{"formula": "henmilite (Ca2Cu[B(OH)4]2(OH)4)", "xc": "r2SCAN+U", "mean Bader charge (Ca) [e]": 1.66, "mean Bader charge (Cu) [e]": 1.17, "mean Bader charge (H) [e]": 0.60, "mean Bader charge (B) [e]": 2.43, "mean Bader charge (O) [e]": -1.38}
{"formula": "tetragonal Ca5Pd4Ag", "sg": "P4/mmm", "xc": "r2SCAN meta-GGA", "mean Bader charge (Ca) [e]": 1.33, "mean Bader charge (Pd) [e]": -1.39, "mean Bader charge (Ag) [e]": -1.10}
{"formula": "hexagonal Ti6IrTe2", "sg": "P-62m", "xc": "r2SCAN meta-GGA", "mean Bader charge (Ti) [e]": 1.07, "mean Bader charge (Ir) [e]": -2.82, "mean Bader charge (Te) [e]": -1.79}
{"formula": "Ca2SnBi6", "sg": "C2/m", "xc": "r2SCAN+rVV10", "mean Bader charge (Ca) [e]": 1.35, "mean Bader charge (Sn) [e]": -0.37, "mean Bader charge (Bi) [e]": -0.39}
{"formula": "ZrCrSi", "sg": "Pnma", "xc": "r2SCAN meta-GGA", "mean Bader charge (Zr) [e]": 1.39, "mean Bader charge (Cr) [e]": 0.28, "mean Bader charge (Si) [e]": -1.67}
{"formula": "monoclinic Au2HfBr6", "sg": "C2/c", "xc": "r2SCAN+rVV10", "mean Bader charge (Au) [e]": 0.21, "mean Bader charge (Hf) [e]": 2.27, "mean Bader charge (Br) [e]": -0.45}
{"formula": "orthorhombic YbAlO3", "sg": "Pnma", "xc": "r2SCAN meta-GGA", "mean Bader charge (Yb) [e]": 2.16, "mean Bader charge (Al) [e]": 2.59, "mean Bader charge (O) [e]": -1.58}
{"formula": "LaPdPtSi2", "sg": "P4/nmm", "xc": "r2SCAN meta-GGA", "mean Bader charge (La) [e]": 1.62, "mean Bader charge (Pd) [e]": -0.77, "mean Bader charge (Pt) [e]": -1.90, "mean Bader charge (Si) [e]": 0.53}
{"formula": "rhombohedral KNF6", "sg": "R-3m", "xc": "r2SCAN meta-GGA", "mean Bader charge (K) [e]": 0.93, "mean Bader charge (N) [e]": 1.11, "mean Bader charge (F) [e]": -0.34}
{"formula": "orthorhombic RbPdAlF6", "sg": "Pnma", "xc": "r2SCAN meta-GGA", "mean Bader charge (Rb) [e]": 0.94, "mean Bader charge (Pd) [e]": 1.34, "mean Bader charge (Al) [e]": 2.64, "mean Bader charge (F) [e]": -0.82}
{"formula": "rhombohedral Sr2Pd3Sb", "sg": "R-3m", "xc": "r2SCAN meta-GGA", "mean Bader charge (Sr) [e]": 1.33, "mean Bader charge (Pd) [e]": -0.75, "mean Bader charge (Sb) [e]": -0.40}
{"formula": "monoclinic KNaTlCl3", "sg": "P2_1/m", "xc": "r2SCAN+rVV10", "mean Bader charge (K) [e]": 0.86, "mean Bader charge (Na) [e]": 0.87, "mean Bader charge (Tl) [e]": 0.69, "mean Bader charge (Cl) [e]": -0.81}
{"formula": "orthorhombic Sr2Au3Sn", "sg": "Imm2", "xc": "r2SCAN meta-GGA", "mean Bader charge (Sr) [e]": 1.46, "mean Bader charge (Au) [e]": -0.92, "mean Bader charge (Sn) [e]": -0.15}
{"formula": "orthorhombic AmIBr", "sg": "Pnma", "xc": "r2SCAN+rVV10", "mean Bader charge (Am) [e]": 1.45, "mean Bader charge (I) [e]": -0.70, "mean Bader charge (Br) [e]": -0.75}
{"formula": "monoclinic C22H14Cl2F4N6O2Zn", "sg": "C2", "xc": "r2SCAN+rVV10", "mean Bader charge (Zn) [e]": 1.18, "mean Bader charge (C) [e]": 0.49, "mean Bader charge (O) [e]": -1.21, "mean Bader charge (N) [e]": -1.32, "mean Bader charge (H) [e]": 0.18, "mean Bader charge (Cl) [e]": -0.67}
{"formula": "rock-salt EuSe", "sg": "Fm-3m", "xc": "r2SCAN+rVV10", "mean Bader charge (Eu) [e]": 1.44, "mean Bader charge (Se) [e]": -1.44}
{"formula": "PaOBr2", "sg": "R3m", "xc": "r2SCAN+rVV10", "mean Bader charge (Pa) [e]": 2.49, "mean Bader charge (O) [e]": -1.27, "mean Bader charge (Br) [e]": -0.61}
{"formula": "double perovskite Cs2NaBiF6", "xc": "r2SCAN meta-GGA", "mean Bader charge (Cs) [e]": 0.91, "mean Bader charge (Na) [e]": 0.91, "mean Bader charge (Bi) [e]": 2.19, "mean Bader charge (F) [e]": -0.82}
{"formula": "monoclinic NiH6I2", "sg": "C2/m", "xc": "r2SCAN+rVV10", "mean Bader charge (Ni) [e]": 0.41, "mean Bader charge (H) [e]": -0.01, "mean Bader charge (I) [e]": -0.17}
{"formula": "monoclinic CuIn5S8", "sg": "C2", "xc": "r2SCAN meta-GGA", "mean Bader charge (Cu) [e]": 0.54, "mean Bader charge (In) [e]": 1.31, "mean Bader charge (S) [e]": -0.89}
{"formula": "monoclinic PtAu2Sn2Sb2", "sg": "C2/m", "xc": "r2SCAN meta-GGA", "mean Bader charge (Pt) [e]": -0.93, "mean Bader charge (Au) [e]": -0.68, "mean Bader charge (Sn) [e]": 0.76, "mean Bader charge (Sb) [e]": 0.39}
{"formula": "monoclinic Tl3CdBr6", "sg": "P2_1/c", "xc": "r2SCAN+rVV10", "mean Bader charge (Tl) [e]": 0.77, "mean Bader charge (Cd) [e]": 1.07, "mean Bader charge (Br) [e]": -0.56}
{"formula": "triclinic CsSb2S4", "sg": "P-1", "xc": "r2SCAN+rVV10", "mean Bader charge (Cs) [e]": 0.82, "mean Bader charge (Sb) [e]": 1.22, "mean Bader charge (S) [e]": -0.81}
{"formula": "MgFe4Al8", "sg": "I4/mmm", "xc": "r2SCAN meta-GGA", "mean Bader charge (Mg) [e]": 1.63, "mean Bader charge (Fe) [e]": -2.23, "mean Bader charge (Al) [e]": 0.91}